First-principles data

Calculations on an O atom (bonded to 2 In and 2 Zn; 3.43 Å from the defect) at an O vacancy holding one H (charge +1; as H on metal; the missing O was bonded to 5 Zn; nearest metals Zn at 1.9 Å, Zn at 2.0 Å, Zn at 2.1 Å, Zn at 2.4 Å and Zn at 2.5 Å) in a-In-Zn-O (cation ratio In:Zn = 1:2) with r2SCAN (remark: such values missed their lab check; a learned potential made the glass) yield a C_Q(¹⁷O) of -2.22 MHz and an asymmetry parameter η of the electric field gradient tensor of 0.56. Calculations on zinc blende ZnO with Li on 16.7% of the cation sites and Y on 16.7% of the cation sites (stress-free, one quasi-random Zn32Li8Y8O48 cell) with r2SCAN (remark: the same calculation in HSE06 missed its lab check) yield a calculated band-gap energy (counting any defect levels) of 2.01 eV. With HSE06+D3(BJ), we obtain for a near-interface V_O–N defect in an a-Al2O3/ML WSe2 stack (1.7 Å into the amorphous Al2O3 from interface 1) (remark: one site in one model; shallow levels aren't counted) a charge state stable throughout the bandgap of single-layer WSe2 of -1 e. With r2SCAN, we obtain for Y interstitial in a-Zr2Al2O7 (charge +3, mean over cells) (remark: not checked against measurements; a learned potential made the glass; a lower path may be missing) a migration barrier over 10 Å from the lowest-energy site of 4.41 eV. With LAK on r2SCAN geometries, we obtain for a Ga atom (neighbours O at 1.87, 1.96, 2.03 and 2.04 Å; H at 1.58 Å; nearest metal Zn at 2.93 Å; 1.58 Å from the defect) at an O vacancy holding two H (charge +2; as one H on metal and a hydroxyl; the missing O was bonded to 1 In and 2 Ga; nearest metals Ga at 1.9 Å, Ga at 2.2 Å, In at 2.8 Å, In at 3.4 Å and In at 3.5 Å) in amorphous multicomponent oxide with In, Ga and Zn cations in a mole ratio of 3:1:1 (remark: such values missed their lab check; a learned potential made the glass) a ⁷¹Ga NMR quadrupolar coupling parameter C_Q of -29.3 MHz and an asymmetry parameter η of the electric field gradient tensor of 0.38. With PBE0-D3(BJ)/SMD//B3LYP-D4, we obtain for the aqueous cleavage of the Si-O bond of Si(OH)3-OSO2OH (a cluster model of SiO2 in sulfuric acid) by HO2⁻ (keeping its O-O bond) (3 further explicit waters, etchant at 1 mol/L, an alternative to the lowest path found, associative path) (remark: this method missed its lab check) an overall free-energy barrier ΔG‡ (25 °C, largest climb from the reactants or any earlier minimum) of 49.9 kJ/mol. With LAK on r2SCAN geometries, we obtain for cubic BN (F-43m) with Si on 3.12% of the B sites (2.7×10²¹ cm⁻³) (periodic array of neutral dopants, at the undoped r2SCAN lattice, no spin-orbit coupling) (remark: not checked against measurements) a VBM shift upon doping, with host-core alignment of -0.102 eV, a valence-band-edge spectral weight after doping of 99 %, an atom-projected weight of Si at the valence band edge E_V of 0.6 %, a CBM shift upon doping, with host-core alignment of -0.326 eV, an unfolded weight at the conduction band edge E_c of 98 % and a projection of the CBM state onto Si of 9.4 %. With HISS, we obtain for an O-vacancy defect with NH added, near the a-HfO2/a-InGa3Zn2O8 heterointerface (0.2 Å into the amorphous HfO2 from interface 1) (remark: one site in one model; the passivant doesn't stay bonded at the defect; includes a wider rearrangement of the stack; the same calculation in HSE06 missed its lab check) a +6/+5 trap level above the valence band edge of amorphous InGa3Zn2O8 of 2.06 eV and a +5/+4 trap level above the valence band edge of amorphous InGa3Zn2O8 of 2.27 eV. With HSE06, we obtain for W on Hf's site in HfZrO4 [Pc] (polar orthorhombic phase, Hf and Zr in alternate (001) planes, charge 0, spin 1, about C1 symmetry, nucleus: Hf with 7 O at 2.05 to 2.25 Å, 3.53 Å from the atom with the most spin) (remark: hardly checked against measurements for such a metal; the isotropic part lacks core polarization) a smallest-magnitude principal value of the ¹⁷⁷Hf hyperfine tensor of 4.94 MHz, a ¹⁷⁷Hf A-tensor eigenvalue of intermediate magnitude of 5.20 MHz and a ¹⁷⁷Hf A-tensor eigenvalue of largest magnitude of 6.08 MHz. Calculations on the reaction Sc(N(CH3)2)3(g) + 3/2 Si2Cl6(g) → ScSi(s) + 2 SiCl4(g) + 3 CH3NCH2(g) + H2(g) + HCl(g) with ωB97M-V with measured sublimation enthalpies and rev-vdW-DF2's formation energy of the solid (remark: this method missed its lab check) yield a ΔH_rxn(298 K) of 2.68 eV. Calculations on the reaction Si-O + NH3 → Si-NH2 + H-O of one molecule with one Si-O bond in vitreous ZrSiO4 (at one 1.64 Å bond picked for a low transition state, with the attacked Si bonded to 4 O, and the leaving O to 1 Si and 2 Zr at angles of 100° and 137° to the bond) with PBE0-D3(BJ) on r2SCAN+rVV10 geometries (remark: a learned potential made the glass) yield a calculated zone-centre energy gap of the cell prior to the molecule's arrival of 6.17 eV, a calculated Γ–Γ gap of the periodic cell at the reactant-complex geometry of 6.06 eV, a calculated zone-centre energy gap of the cell at the reaction's saddle point of 6.18 eV and a calculated product-state energy gap of the cell at the Gamma point of 6.15 eV. With harmonic transition-state theory on r2SCAN+rVV10//rev-vdW-DF2, we obtain for HCHO(a) → CH2(a) + O(a) on Ru(0001) precovered with 1.3 2,4-dimethylpentadienyl/nm² (1.59 nm² cell, dmpd: 2,4-dimethylpentadienyl) (remark: the same calculation in rev-vdW-DF2 missed its lab check on clean surfaces' barriers; any barrier to entering the layer is left out) a log10 of the reactive sticking coefficient at 300 °C, neglecting site blocking by the layer of -0.1. Calculations on one Se atom on free-standing graphene with a divacancy whose 4 rim atoms each carry one H with rev-vdW-DF2 on r2SCAN+rVV10 geometries (remark: barely checked against measurements; a lower state that displaces an atom of the sheet isn't counted) yield an E_b (most stable site, vs. free atom, positive when bound) of 1.35 eV. Calculations on a Br atom (bonded to Si, and to Rh of the surface; one of 3 alike) of intact adsorbed SiBr4 on adsorbate-free Rh(111) (coverage 1.01 per nm²) with r2SCAN ΔSCF on r2SCAN+rVV10 geometries (remark: not checked against measurements; at best metastable, as a reacted form is lower) yield a BE(Br 3d5/2) + Φ(adsorbate-free surface) − BE(Br 3d5/2, Br bonded to Si in SiBr4 gas) of -1.11 eV, a Br 3d5/2 BE shift, initial-state part (adsorbate-free surface WF added, reference: Br bonded to Si in gas-phase SiBr4) of 1.63 eV and a Br 3d5/2 BE shift due to final-state effects, referenced to Br bound to Si in SiBr4 vapor (WF of the adsorbate-free surface added to the BE) of -2.74 eV. Calculations on CdS [F-43m] (in tension along [111], other stresses relaxed) with r2SCAN (remark: this method missed its lab check) yield an ideal strength in tension (first peak of the true stress vs. strain curve) of 10.7 GPa and a σ_ideal/E of 0.157. Calculations on Al-site Au (AuAl) in In3AlAs4 [P-43m] (an ordered alloy) with HSE06 (remark: a lower state may be missing) yield a highest thermodynamically stable charge state of 1 e. With PBEsol on rescaled r2SCAN geometries, we obtain for an unsupported nanowire of diameter 2.53 nm with its axis along [100], made of Al3Sc [Pm-3m] (120 atoms per repeat, as Al90Sc30) a Fermi-level DOS per atom of 0.353 states/(eV atom). Calculations on the protonolysis reaction RhH(PF3)4(g) + HCl(g) → RhCl(PF3)4(g) + H2(g) with ωB97M-V//ωB97X-D3(BJ) (remark: this method missed its lab check on transition metals' reaction enthalpies) yield a ΔH of reaction at 298 K of 13.0 kJ/mol, a molar Gibbs energy change on reaction at 100 °C and a pressure of 1 bar of 25.0 kJ/mol, a molar Gibbs energy change on reaction at 200 °C and a pressure of 1 bar of 28.2 kJ/mol, a molar Gibbs energy change on reaction at 300 °C and a pressure of 1 bar of 31.3 kJ/mol and a molar Gibbs energy change on reaction at 400 °C and a pressure of 1 bar of 34.4 kJ/mol. With LAK ΔSCF on r2SCAN geometries, we obtain for an O atom (neighbours Ga at 1.81 Å (which has 4 O), Zn at 1.90 Å (4 O), Zn at 1.99 Å (4 O)) in a-Ga-Zn-O (cation ratio Ga:Zn = 1:1) (defect-free, quenched sample 6) (remark: not checked against measurements; a learned potential made the glass) an oxygen 1s core-level binding energy minus its mean value in the film without defects of -0.12 eV. With r2SCAN + transition-state theory with a kT/h prefactor, we obtain for an O vacancy near the interface of amorphous SiO2 on β-Ga2O3(-201) (1.7 Å into the β-Ga2O3 from interface 1, total charge +2, reaction: H in the O vacancy + H on a nearby anion → the vacancy + H2) (remark: one path at one site in one model; not checked against measurements) a log10 of the reverse-reaction rate per second with zero-point vibrational energy correction, 125 °C of 5.5 and a log10 of the reverse-reaction rate per second with zero-point vibrational energy correction, 400 °C of 8.8. With HSE06, we obtain for Sn-site Mn (MnSn) in cassiterite (SnO2) (charge +1, spin 2, about C2v symmetry, nucleus: Sn with 6 O at 2.05 to 2.11 Å, 3.59 Å from the atom with the most spin, mean of 2 alike) (remark: the isotropic part lacks core polarization) an isotropic ¹¹⁹Sn hyperfine coupling constant A_iso of -15.8 MHz and an anisotropic ¹¹⁹Sn hyperfine coupling constant b (A∥ = a + 2b) of -0.95 MHz. Calculations on a single Ag adatom at a close-packed step of Pt(100) with RPBE (remark: the same calculation in r2SCAN+rVV10 missed its lab check on barriers) yield a migration barrier on the upper terrace, by hopping of 0.412 eV, an E_a for hopping along the step foot of 0.264 eV, a barrier for adatom descent by rolling over the step edge, from the upper-edge site of 0.447 eV and an excess energy of the hop-down transition state over the terrace-hop transition state of 0.039 eV. Calculations on an ordered monolayer of the alkyne C20H38 (R-C≡CH → RCC* + ½ H2, R = octadecyl) on bare Ag(111) substrate with rev-vdW-DF2 (remark: not checked against measurements; a small difference, which magnifies errors) yield a differential reaction energy per molecule from 3.97 to 4.63 molecules/nm² (negative = favorable) of -1.8 eV and a differential reaction energy per molecule from 4.63 to 5.56 molecules/nm² (negative = favorable) of -1.6 eV. With r2SCAN-D4//ωB97X-D3(BJ), we obtain for the gas-phase dissociative electron attachment e⁻ + Hf(NiPr2)(OMe)3 → Hf(NiPr2)(OMe)2 + OCH3⁻ (remark: not checked against measurements) a thermochemical threshold E_th(0 K) of 3.51 eV. Calculations on the Ni-doped Σ13 (510)[001] symmetric tilt grain boundary of bcc Mo (1.32 solute atoms per nm²) with RPBE (remark: the same calculation in r2SCAN missed its lab check) yield a segregation energy at the most stable site, relative to the most stable site in bulk Mo (negative = bound) of -1.37 eV. With HSE06, we obtain for C on O's site next to Mg on Hf's site in monoclinic HfO2 [P21/c] (charge +1, spin 1/2, on the O site with 3 Hf at a mean 2.08 Å, about C1 symmetry, nucleus: Hf with 6 O at 2.03 to 2.23 Å and 1 C at 2.40 Å, 2.4 Å from the atom with the most spin) (remark: the isotropic part lacks core polarization) a ¹⁷⁷Hf isotropic hyperfine parameter a_iso of 69.9 MHz and a dipolar ¹⁷⁷Hf hyperfine coupling constant T (A∥ = a_iso + 2T) of 5.96 MHz. Calculations on a Ru interstitial defect (Ru_i) in Al8SbAs7 [F-43m] (an ordered alloy) with r2SCAN (remark: the spin is unsure; a lower state may be missing) yield a number of unpaired electrons in the +2 charge state of 0.0, a number of unpaired electrons in the +1 charge state of 1, a number of unpaired electrons in the 0 charge state of 2, a Ru site-projected magnetic moment inside the PAW augmentation sphere, defect charge +1 of 0.80 μB and a Ru site-projected magnetic moment inside the PAW augmentation sphere, defect charge 0 of 1.48 μB. With r2SCAN ΔSCF on r2SCAN+rVV10 geometries, we obtain for a surface Si atom (bonded to 3 N, and to C of the adsorbate; 0.4 Å above the adsorbate-free surface's top heavy atom) beside intact adsorbed GaMe3 on β-Si3N4 (10-10) surface without adsorbates (coverage 0.76 per nm²) (remark: its lab check passed, but had no case like this; partly dissociated, with a bond stretched by over 18%; at best metastable, as a reacted form is lower) a Si 2p3/2 core ionization energy (relative to the vacuum level of the surface with no adsorbate, calibrated using one experimental peak) of 107.53 eV, a ΔE_B(Si 2p3/2) relative to the substrate line of 0.14 eV, a Si 2p3/2 initial-state shift vs. the substrate line of 0.11 eV and a final-state term of ΔE_B(Si 2p3/2) relative to the substrate peak of 0.03 eV. With r2SCAN + one-dimensional multiphonon theory with HSE06 coupling, we obtain for the vacancy-Ca pair (VGa–CaGa) in wurtzite GaN (net spin 1 μB at charge +1 and 0 μB at charge 0) (remark: the same atoms are lower as another defect; from an extrapolated curve; depends on where the coupling is taken; such values missed their lab check badly, and real capture can be far faster) a σ_p (direct multiphonon, 300 K, q = 0) of 2.7e-14 cm². With HSE06 on r2SCAN geometries, we obtain for an O atom (bonded to 1 In and 3 Zn; 3.09 Å from the defect) at an O vacancy (charge 0; the missing O was bonded to 4 Zn; nearest metals Zn at 1.6 Å, Zn at 1.8 Å, Zn at 1.9 Å, Zn at 2.1 Å and Zn at 3.5 Å) in a-In-Zn-O (cation ratio In:Zn = 1:3) (remark: such values missed their lab check; a learned potential made the glass) a C_Q(¹⁷O) of 2.32 MHz. Calculations on the gas-phase ligand exchange VOCl3 + SiH2I2 → VOCl2I + SiH2ClI with PBE0-D3(BJ)//ωB97X-D3(BJ) (remark: not checked against measurements) yield a ΔH of reaction at 298 K of -10.8 kJ/mol. Calculations on an N atom (in C6H14N; bonded to 2 C, and to 2 Co of the surface) of the adsorbed product of the step SiH3(NiPr2) → SiH3* + NiPr2* on adsorbate-free Co(0001) (coverage 1.19 per nm²) with r2SCAN ΔSCF on r2SCAN+rVV10 geometries (remark: not checked against measurements; the product may have lower forms) yield a N 1s CLS (reference: N bonded to 2 C and Si in SiH3(NiPr2) gas, WF of the adsorbate-free surface added) of -1.06 eV, an initial-state part of the N 1s shift (relative to N bonded to 2 C and Si in gaseous SiH3(NiPr2), after adding the adsorbate-free surface's work function) of 1.93 eV and a final-state (screening) part of the N 1s shift (relative to N bonded to 2 C and Si in gaseous SiH3(NiPr2), after adding the adsorbate-free surface's work function) of -2.99 eV.